Simulation summary

Compound & System & Functional & Remark & Result \\
\hline
initial complex formed between MoO₂I₂ and CH₃OH in the gas phase before protolytic cleavage to MoO₂(CH₃O)I and HI & spin multiplicity 1 & ωB97X-D3(BJ) & - & H-I distance (bond that the reaction forms) 2.75 Å; H-I Mayer bond order (bond that the reaction forms) 0.03 \\
the reactant complex of the gas-phase protolysis TaI5 + N2H4 → Ta(NH2NH)I4 + HI & singlet & ωB97X-D3(BJ) & - & H-I distance (bond that the reaction forms) 2.90 Å; H-I Mayer bond order (bond that the reaction forms) 0.00 \\
the reactant complex of the gas-phase silylation MoI4 + SiH4 → Mo(SiH3)I3 + HI & triplet & ωB97X-D3(BJ) & - & H-I distance (bond that the reaction forms) 3.48 Å; H-I Mayer bond order (bond that the reaction forms) 0.00 \\
the reactant complex of the gas-phase reaction HfI4 + HOSiH2OSiH2OH → Hf(OSiH2OSiH2OH)I3 + HI & singlet; path: proton relay through the neighboring OH; second reactant: a molecular model of a pair of neighbouring silanols; surface modeled: silica & ωB97X-D3(BJ) & - & H-I distance (bond that the reaction forms) 2.72 Å; H-I Mayer bond order (bond that the reaction forms) 0.04; H-O distance (bond that the reaction forms) 3.31 Å; H-O Mayer bond order (bond that the reaction forms) 0.00 \\
gas-phase reaction HfI4 + Si(OH)2(OSiH3)2 → Hf(OSi(OH)(OSiH3)2)I3 + HI & second reactant: a molecular model of a geminal silanol; surface modeled: silica & ωB97X-D3(BJ) & - & H-I distance (new bond in the second product) 1.61 Å; H-I Mayer bond order (new bond in the second product) 0.99 \\
protolytic elimination of HCl from RhCl₃ + HI to form RhCl₂I in the gas phase & - & ωB97X-D3(BJ) & - & H-I distance (reacting bond in the second reactant) 1.61 Å; H-I Mayer bond order (reacting bond in the second reactant) 0.99 \\
activated complex of the gas-phase reaction in which SiH₄ silylates CuI to yield Cu(SiH₃) and HI & on the singlet potential energy surface & ωB97X-D3(BJ) & - & H-I distance (forming bond) 2.12 Å; H-I Mayer bond order (forming bond) 0.30 \\
the transition state of the gas-phase reaction HfI4 + SiH(OSiH3)3 → Hf(Si(OSiH3)3)I3 + HI & singlet path; second reactant: a molecular model of a hydride; surface modeled: silica & ωB97X-D3(BJ) & another of the model's groups binds in the highest saddle, which may lie too low & H-I distance (forming bond) 1.66 Å; H-I Mayer bond order (forming bond) 0.80 \\
the transition state of the gas-phase reaction HfI4 + Si(OOH)(OSiH3)3 → Hf(OOSi(OSiH3)3)I3 + HI & singlet path; second reactant: a molecular model of a hydroperoxide; surface modeled: silica & ωB97X-D3(BJ) & another of the model's groups binds in the highest saddle, which may lie too low & H-I distance (forming bond) 1.72 Å; H-I Mayer bond order (forming bond) 0.74 \\
gas-phase addition of HI to MoO₂I₂ to form MoO(OH)I₃ & - & ωB97X-D3(BJ) & - & H-I distance (broken bond, in the product) 4.83 Å; H-I Mayer bond order (broken bond, in the product) 0.00; Mo-I distance (new bond in the product) 2.63 Å; Mo-I Mayer bond order (new bond in the product) 1.20; H-O distance (new bond in the product) 0.97 Å; H-O Mayer bond order (new bond in the product) 0.93 \\